The (001) face of CaScAuTe3 (space group P21/m) (slab thickness = 9.6 Å) was studied in HISS, where its calculated smallest direct gap equals 1.291 eV.
Zr3Pt4Si4 (space group Immm) was studied in PET-OMat-S (machine-learned potential), where its shear modulus (Hill average) equals 73.84 GPa, its Young's modulus (Hill average) equals 195.0 GPa, its Poisson's ratio (Hill average) equals 0.320, its longitudinal speed of sound in a polycrystal equals 5.107 km/s, its transverse speed of sound in a polycrystal equals 2.626 km/s and its elastic Debye temperature equals 344.3 K.
Within PBEsol, the (010) face of brookite (titanium dioxide) (slab thickness = 4.6 Å) is found to have a calculated smallest direct gap of 3.449 eV. In experiments on bulk TiO2 (brookite, Pbca), the band gap is 3.0 eV.
Zinc at the silicon position in lutetium oxyorthosilicate (space group P21/c) (1/4 substitution) was studied in PBEsol, where its net spin moment of the cell equals 2 μB and its largest spin moment on one atom equals 0.391 μB.
Within HSE06, the (100) surface of marcasite-type NiSe2 (space group Pnnm) (9.7 Å film) is found to have a calculated band gap of 0.00 eV.
The (010) face of Ag2GeS3 (space group Cc) (slab thickness = 18.1 Å) was studied in PBEsol, where its electron affinity equals 4.92 eV.
A neutral missing silver atom in PtAu4Ag (space group Cmmm) (relative to the pure elements, supercell of 36 atoms) was studied in SevenNet-0 (machine-learned potential), where its formation energy equals 0.71 eV.
Within PET-OMat-S (machine-learned potential), Zr2Ti2VN5 (space group I4mm) (remark: without LO-TO splitting) is found to have a highest zone-center phonon of 616 cm⁻¹.
Sb substituting for W in BaWO4 (space group C2/c) (1 in 4) was studied in vdW-DF (remark: doubtful: it includes the strain energy of another functional's geometry), where its substitution energy equals 7.90 eV.
The (101) surface of Co3Si (space group I4/mcm) (4.0 Å film) was studied in HSE06, where its magnetic moment equals 1.37 μB per atom.
Within r2SCAN, a neutral W interstitial in CaWO4 (space group C2/c) (24-atom cell) is found to have a calculated widest gap near the Fermi level of 1.681 eV and a calculated gap between filled and empty levels of 1.382 eV.
A neutral native yttrium interstitial in YCuP (space group P63/mmc) (relative to the pure elements, supercell of 24 atoms) was studied in mBEEF (remark: doubtful: it includes the strain energy of another functional's geometry), where its formation energy equals 5.03 eV.
A neutral Pt vacancy (next to 4 Ag and 8 Pt) in Pt6AgSn (space group P4/mmm) (32-atom cell) was studied in PBEsol, where its density of states within about 0.4 eV of the Fermi level equals 0.833 states/eV per atom.
Within PBEsol, Nb6FeAs2 (space group P31m) is found to have a density of states within about 0.4 eV of the Fermi level of 0.706 states/eV per atom.
A neutral missing germanium atom (site 2 of 11) in Sn2Ge11Si3 (space group Pm) (relative to the pure elements, supercell of 32 atoms) was studied in r2SCAN (remark: doubtful: a label or description may not fit the structure that was computed), where its formation energy equals 1.88 eV.
Nb substituting for Ga in Ti2GaN (space group P63/mmc) (1 in 8) was studied in r2SCAN, where its lattice constant a equals 2.989 Å, its lattice constant c equals 13.45 Å, its mean distance from the doped site to its 12 nearest neighbours equals 2.907 Å and its change in volume per atom equals 0.526 %.